Crystal & Symmetry & System & Functional & Remark & Result \\
\hline
a Si dangling bond (backed by two Si and one Ge) near the interface of HfO2/SiO2 on Si0.75Ge0.25(001) strained to Si & - & 0.4 Å into the Si0.75Ge0.25 from interface 1, the upper (001) face of Si0.75Ge0.25 against SiO2, total charge 0, reaction: Si-H + H′2 → Si-H′ + HH′ & r2SCAN + harmonic transition-state theory & one path at one site in one model; more than one step, with one saddle converged; only H's modes are counted; no tunnelling; the same calculation in HSE06 missed its lab check & forward-rate isotope ratio, H over D, at T = 125 °C 3.6; forward-rate isotope ratio, H over D, at T = 400 °C 2.6; kH/kD for the reverse reaction at 125 °C 3.3; kH/kD for the reverse reaction at 400 °C 2.5 \\
cation–anion co-doped tetragonal ZrO2 (P42/nmc) with La on 6.25% of cation sites and Cl on 3.12% of anion sites & - & cell and ions relaxed to zero stress, single Zr30La2O62Cl2 SQS cell & r2SCAN+rVV10 & the tetragonal cell is distorted, and is tetragonal only on average & average Born effective charge of La 4.33 e; average Born effective charge of Zr 5.35 e; average Born effective charge of Cl -1.26 e; average Born effective charge of O -2.69 e \\
the reaction HCOOH* → HCOO* + H* on Rh(211) precovered with 1.7 (EtCp) per nm² & - & 1.78 nm² cell & rev-vdW-DF2 & - & TS O···H distance (bond cleavage) 1.43 Å; abs(ν_imag) at the TS, rigid slab 700 1/cm; net Bader charge of the adsorbate at the transition state -0.35 e; E_ZPE(TS) − E_ZPE(IS) -0.19 eV \\
t-ZrO2 (P42/nmc) & - & εxx = εyy = +1% referred to the polar phase's (101) plane, this phase's own lowest-energy orientation & HSE06 on r2SCAN+rVV10 geometries & not checked against measurements & highest occupied level relative to that of the polar Pca2_1 film, aligned at the anions -0.22 eV; CBM relative to the polar Pca21 film's CBM, anion-aligned -0.07 eV \\
otherwise H-passivated (110) surface of Si & - & gain peak (mostly the antisymmetric stretch of H bonded to B and Ge) in the infrared difference spectrum (after less before, reacting groups only, field normal to the surface, 20 cm-1 line width) of the step B2H6(g) → BH3* + BH3(g) (at two bonded surface atoms (bare Ge and bare Ge)), cell area 1.3 nm² & r2SCAN+rVV10 & not checked against measurements; the product may have lower forms & ΔIIR gained per cell (equal-height single line) 22 km/mol \\
Ru2Al3 & I4/mmm, tetragonal & suspended 0.63 nm diameter [110]-oriented nanowire, Al6Ru4 per period, 10 atoms in total & r2SCAN & not checked against measurements; magnetic here, unlike the bulk, perhaps spuriously & excess energy with respect to bulk at 0 K 1.369 eV/atom; effective surface energy γ_eff at 0 K (excess energy per nominal area) 2.55 J/m² \\
B1 magnesium monoxide & - & complex of B at the Mg position and Sc at the Mg position, charge +2, atom: O with 1 B at 1.41 Å and 4 Mg at 2.18 to 2.25 Å, 1.4 Å from the defect & HSE06 ΔSCF on r2SCAN geometries & such values missed their lab check & O 1s XPS chemical shift relative to the defect-free host 2.69 eV \\
m-hafnium(IV) oxide & - & complex of Sn at the Hf position and Ti at the Hf position, charge +1, spin 1/2, about C1 symmetry, nucleus: Ti with 7 O at 1.89 to 2.24 Å, part of the defect, 2.06 Å from the atom with the most spin & HSE06 & transition-metal guests' couplings missed their lab check; much of the isotropic part may be the PAW potential's error; the orbital term is left out, and may be large & A_iso(⁴⁷Ti) 3.36 MHz \\
Ge–Si bond cleavage in Ge(OH)F2-SiH3 (a cluster model of SiGe) by HF in aqueous solution & - & 3 extra explicit H2O, [etchant] = 1 M, associative pathway & ωB97M-V/SMD//B3LYP-D4 & this method missed its lab check; ωB97M-V's barriers for Ge and SiGe are far above those from measured etch rates & Gibbs energy of activation at 25 °C taken as the largest increase from the reactants or any preceding minimum 193.7 kJ/mol; log10 k (Eyring, per bond, k in s⁻¹, 25 °C, 1 M etchant) -21.1; log_10 of the per-bond second-order Eyring rate constant (M⁻¹ s⁻¹) at 25 °C in the dilute limit -21.1 \\
anatase TiO2 (I41/amd) with Si at 3.12% of the Ti positions and a dopant density of 9.1 × 10²⁰ /cm³ & - & periodic dopants in the neutral charge state, lattice vectors of the r2SCAN-relaxed undoped host, spin-orbit effects omitted & TASK on r2SCAN geometries & not checked against measurements & doping-induced valence band edge shift (aligned at the host cores) 0.025 eV; Bloch character retained by the valence band edge 97 %; Si character at the top of the valence band 0.0 %; conduction-band shift ΔEc relative to the undoped crystal, aligned at the host cores 0.046 eV; conduction-band-edge spectral weight after doping 95 %; Si character of the CBM 0.0 % \\
ordered Hf0.5Zr0.5O2 & Pc, monoclinic & complex of Si at the Hf position and Ta at the Hf position, polar orthorhombic phase, Hf and Zr in alternate (001) planes, charge +1, atom: O with 1 Si at 1.70 Å, 2 Zr at 2.20 to 2.39 Å and 1 Hf at 2.79 Å, 1.7 Å from the defect & PBEsol ΔSCF on r2SCAN geometries & such values missed their lab check & O 1s BE shift referenced to the same crystallographic site in the pristine host 0.44 eV; O 1s core-level binding energy shift relative to the average over O sites in the perfect crystal 0.67 eV \\
amorphous Ga-Zn oxide (Ga:Zn = 1:2) & - & O atom (bonded to 1 Ga and 3 Zn; 3.41 Å from the defect) at an O vacancy (charge 0; the missing O was bonded to 2 Ga and 1 Zn; nearest metals Zn at 1.5 Å, Ga at 1.9 Å, Ga at 2.4 Å, Ga at 2.9 Å and Zn at 3.2 Å) & r2SCAN & such values missed their lab check; a learned potential made the glass; includes a lasting rearrangement of the glass & NQCC C_Q for ¹⁷O 3.58 MHz; asymmetry parameter of the nuclear quadrupole interaction 0.60 \\
amorphous SiOCN network in which 11% of the atoms are hydrogen (simulation cell Si40O40N18C10H14) & - & reaction Si-C + CH3OH → Si-OCH3 + H-C of one molecule with one Si-C bond, one representative 1.86 Å bond forming angles of 109°, 110° and 112° at C, with 2 O, 1 N and 1 C substituents on the attacked Si and 2 H and 2 Si on the leaving C & r2SCAN+rVV10 & the glass is a bond-switching model & theoretical Γ-point band gap of the cell before the molecule is introduced 4.68 eV; theoretical Eg(Γ) of the cell in the reactant complex 4.63 eV; theoretical supercell bandgap at the Γ point in the transition state 4.41 eV; theoretical cell bandgap at the Γ point after the reaction 4.60 eV \\
α-cristobalite SiO2(101) with 4.9 single silanols per nm² & - & band of the C-C stretch of CH bonded to two C and Ru (mixed with the bend of CH bonded to two C and Ru; the higher in wavenumber of 2 such; 2 modes per cell) at the reacting site after the step O-H* + RuCp2 → O-Ru(C5H5)* + CpH, 1.6 nm² cell & rev-vdW-DF2 & such values missed their lab check in r2SCAN+rVV10; the product may have lower forms & harmonic band position averaged over modes with intensities as weights 1341 1/cm \\
Si0.5Ge0.5(100)-(2×1), with one H on each dimer atom & - & etch step Cl2(g) → Cl (on a further Si) + Cl (on the site's neighbour Si), with the surface's Si-Si parted, and Si-H formed (the first reaction of Cl2 near the Si-Si back bond of (*GeH)(*Si)2SiH), near the site: one Si that starts bonded to Si at 2.35, Ge at 2.38, Ge at 2.40 and Ge at 2.41 Å, 1.22 nm² cell & RPBE//r2SCAN+rVV10 & r2SCAN+rVV10 missed its lab check on barriers; another bond may react more easily; one random arrangement of the alloy; the path was followed in a higher electronic state & Ea (from the adsorbed state) 0.27 eV; ΔE‡ measured from the separated reactants 0.34 eV; activation barrier in the backward direction from an intermediate 1.37 eV; overall Ea (max. rise from any state to a later state) 0.34 eV \\
C-type scandium sesquioxide & - & interstitial Pd atom & HSE06 & a lower state may be missing; less sure for a partly filled d or f shell; the host's gap may be too narrow; this method missed its lab check & double donor level (2+/+) above Ev 2.28 eV; double donor level (2+/+) below Ec 3.43 eV; donor level (+/0) above Ev 2.98 eV; donor level (+/0) below Ec 2.73 eV \\
VC & Fm-3m & (110) surface, 16.1 Å slab, with a stepped cut in a cell of 4.14 × 5.86 Å, for the V atom 1.53 Å below the outermost atom & r2SCAN & r2SCAN probably overstates the clean faces' magnetism; the slab has begun to turn into another phase & q_Bader 1.52 e; d_min(V-C) 1.939 Å \\
H_i near the a-La2O3/a-HfO2 interface & - & 5.2 Å from interface 1 in a-HfO2, bonded to 1 O for q = +1 and to 3 Hf for q = -1, EF at the VBM of a-La2O3, relative to H2 molecules & r2SCAN & one site in one model; the H stays a proton, with its electrons on the stack's own atoms; not checked against measurements & formation energy of the defect with charge q = 0 2.49 eV \\
a shorted capacitor of wurtzite AlN (0001) between Ti-ended TiN(111) electrodes & - & 8 cation planes thick, rock-salt TiN strained to fit the film, abrupt single-domain model, with 1/3 N added for each outermost cation at its top interface, at the top electrode & PBEsol on r2SCAN+rVV10 geometries & the same calculation in r2SCAN+rVV10 missed its lab check; includes any change in the interface's bonding & electron barrier change ΔΦn upon polarization switching (away from the electrode minus toward it) -0.07 eV \\
an N vacancy with added 2 H near the interface of Al2O3 on GaN(0001) & - & 0.9 Å into the GaN from interface 2, the N face, (000-1), of GaN against Al2O3 & TASK & one site in one model; a metastable level in HSE06; the same calculation in HSE06 missed its lab check & (+3/+2) charge transition level above the VBM of GaN 2.13 eV; (+2/+1) charge transition level above the VBM of GaN 1.31 eV; (0/-1) charge transition level above the VBM of GaN 2.62 eV \\
3C-carborundum & F-43m, cubic & complex of B at the C position and N at the C position, 3C polytype, charge +1, spin 1/2, about Cs symmetry, nucleus: Si with 3 C at 1.87 to 1.90 Å and 1 B at 1.98 Å, 1.98 Å from the atom with the most spin, mean of 2 alike & r2SCAN on HSE06 geometries & the isotropic part lacks core polarization & ²⁹Si isotropic hf coupling (Axx + Ayy + Azz)/3 -16.5 MHz; A_dip(²⁹Si) (A∥ = A_iso + 2A_dip) -14.3 MHz \\
clean ZnO(10-10) surface (wurtzite, B4) & - & reaction Ta(NMe2)5 → Ta(NMe2)4* + NMe2* (dissociative adsorption), 1.34 nm² surface cell & rev-vdW-DF2//r2SCAN+rVV10 & not checked against measurements; a structure isn't fully relaxed; charge probably enters the slab's conduction band, so it's sensitive to the k-mesh and method & reaction energy ΔE, separated reactants → product, at the most favorable site found -2.52 eV \\
Si DB backed by three O atoms near the Si(110)/SiO2 interface & - & 4.3 Å into the amorphous SiO2 from interface 2, total charge 0, reaction: Si• + NH3 → Si-NH2 + H & r2SCAN + harmonic transition-state theory & one path at one site in one model; the bonds that change differ from those named; only H's modes are counted; no tunnelling; not checked against measurements & kH/kD for the reverse reaction at 125 °C 1.2; kH/kD for the reverse reaction at 400 °C 1.3 \\
short-circuited Ir(111)/wurtzite Al0.86B0.14N(0001)/Ir(111) capacitor & - & MFM stack with abrupt interfaces, single-domain FE of 8 cation layers, lower-fraction cation in ordered zigzag chains, FCC iridium strained to the FE lattice & LDA on r2SCAN+rVV10 geometries & not checked against measurements & Ez in the film (+z along the out-of-plane polarization) -3.7 MV/cm \\